DFT results

Within DFT-r2SCAN, Ba₃Mn₂RuO₉ (barium manganese ruthenium oxide) [R3m, no. 160] is found to have a Curie Weiss temperature of -394 K.